First-principles data

Ba7FePt2O12 (R32) by PBE+U => ΔEf -2.41 eV/atom
TiSiC2 (P3m1) by optB88-vdW (remark: doubtful: it includes the strain energy of another functional's geometry) => ΔEf -0.26 eV/atom
SrCdAsBr (Pmm2) by r2SCAN => ΔEf -1.12 eV/atom
Ni2MnTl (Fm-3m) by PBEsol (remark: doubtful: it includes the strain energy of another functional's geometry) => ΔEf 0.17 eV/atom